At the r²SCAN level, Ca3CrN3 (R-3) shows an E_f of -1.08 eV per atom.

According to HSEsol, Li2BaGeS4 (I-42m) has an E_f of -1.42 eV per atom.

At the r²SCAN level, BaIrCd2 (Cmcm) shows an E_f of -0.23 eV per atom.

According to GGA-PBE, Sr2MgRuO6 (I4/m) has an E_f of -2.14 eV per atom.

At the r²SCAN level, Cs3CuCl2F3 (P-1) shows an E_f of -2.27 eV per atom.

At the r2SCAN+rVV10 level, Rb2Te3 (Pnma) shows an E_f of -0.87 eV per atom.

At the r2SCAN+U level, Y2FeCrO6 (P2_1/c) shows an E_f of -3.04 eV per atom.

At the r2SCAN+U+rVV10 level, Mo(OH)3·H2O (Pc) shows an E_f of -1.28 eV per atom.

At the HSEsol level, ThTe2Se (P2_1/m) shows an E_f of -1.26 eV per atom.

At the GGA-PBE level, RbCaCl3 (Pnma) shows an E_f of -2.30 eV per atom.

According to r2SCAN+rVV10, PtBr4 (C2/c) has an E_f of -0.30 eV per atom. Experiment gives PtBr4 (Pbca) a formation enthalpy of -156.5 kJ/mol, or -0.3244 eV/atom (298 K).

According to r²SCAN, Zr4CoP (P4/mcc) has an E_f of -0.62 eV per atom.

At the GGA-PBE level, Mg2Ta2Os3Pt (P4_2/mcm) shows an E_f of -0.37 eV per atom.

According to GGA-PBE, LaIr4B4 (P4_2/n) has an E_f of -0.57 eV per atom.

At the r²SCAN level, BaSrPdH6 (Aea2) shows an E_f of -0.57 eV per atom.

At the r2SCAN+rVV10 level, Tl2HfF6 (Fm-3m) shows an E_f of -3.12 eV per atom.

At the r2SCAN+rVV10 level, V3CAs (Cmcm) shows an E_f of -0.62 eV per atom.

At the r²SCAN level, LiLuSi (P-62m) (spin-unpolarized) shows an E_f of -0.63 eV per atom.

According to GGA-PBE, Li2BaTiSe4 (Fddd) (no spin) has an E_f of -1.39 eV per atom.

At the GGA-PBE level, UB12 (Fm-3m) shows an E_f of -0.27 eV per atom. Experimentally, UB12 (Fm-3m) has a formation enthalpy of -103.5 kcal/mol (298 K).

At the r²SCAN level, brucite Mg(OH)2 shows an E_f of -1.87 eV per atom. In experiments on Mg(OH)2 (P-3m1), the formation enthalpy is -924.54 kJ/mol (298.15 K).

According to r²SCAN, Ca3La4Cr2N8 (C2/m) has an E_f of -1.23 eV per atom.

According to r2SCAN+U, CoVO4 (Cc) (spin-unpolarized) has an E_f of -1.78 eV per atom.

According to r2SCAN+rVV10, Cr2I3Br3 (P1) has an E_f of -0.85 eV per atom.

According to r²SCAN, Na6LiSe3F (P6_3mc) has an E_f of -1.50 eV per atom.

At the r²SCAN level, Sr2NiO3 (Cmcm) shows an E_f of -2.14 eV per atom.

According to r2SCAN+rVV10, Cs2PbLa2S5 (R3m) has an E_f of -1.88 eV per atom.

According to rev-vdW-DF2, LiSnF3 (R3m) has an E_f of -2.64 eV per atom.

At the r2SCAN+rVV10 level, TaSiTe (P4/nmm) shows an E_f of -0.43 eV per atom.

At the r²SCAN level, TiTaC2 (R-3m) shows an E_f of -0.90 eV per atom.

At the r²SCAN level, FePt5As (P4/mmm) shows an E_f of -0.30 eV per atom.

According to r²SCAN, Co4N (P-3m1) has an E_f of 0.21 eV per atom.